Calculated properties

Crystal	Case	Method	Remark	O K-edge onset energy relative to that of the same atom in the defect-free cell [eV]	O K-edge absorption centroid shift relative to the same atom without the defect [eV]
a-InGaZnO4	O atom (neighbours Ga at 1.89 Å (which has 4 O), Zn at 1.98 Å (4 O), Zn at 2.07 Å (4 O), In at 2.24 Å (5 O); 3.23 Å from the defect) at an O vacancy (charge +2; the missing O was bonded to 1 In, 1 Ga and 1 Zn; nearest metals Zn at 2.0 Å, Ga at 2.3 Å, In at 2.5 Å, Ga at 3.1 Å and Ga at 3.3 Å)	r2SCAN with a full core hole	such values missed their lab check; a learned potential made the glass	0.30	0.02